Simulation summary

[PET-OMat-S (machine-learned potential)] Sc2InY2N5 in R-3m: volume per atom = 13.1 Å3/atom
[LDA] La3Ti2AlO9 in P4/mmm, under 16 GPa pressure: cell parameter a = 3.755 Å, length of lattice vector c = 11.26 Å, ρ_calc = 7.146 g/cc, ⟨dNN⟩ = 2.012 Å, ⟨dNN⟩ (Al site, 6-fold coordination) = 1.849 Å
[PBE] MgCdH3F in Amm2: directionally averaged hole effective mass (harmonic mean) = 0.692 m0
[PET-OMAD-S (machine-learned potential)] ordered ZnS0.5Te0.5 in P-4m2, -2.25% isotropic strain within the (110) plane: volume per atom = 22.9 Å3/atom